Calculations on ZrTiN2 [Pmmn, orthorhombic] with PET-OMAD-S (machine-learned potential) (remark: without LO-TO splitting) yield a highest-frequency Γ mode without LO–TO splitting of 557 cm^-1. With HSE, we obtain for Ti2N2S [I4/mmm, tetragonal] (on the lattice of Hf2N2S) a lowest zone-centre optic mode frequency (negative when imaginary) of -226.7 cm^-1.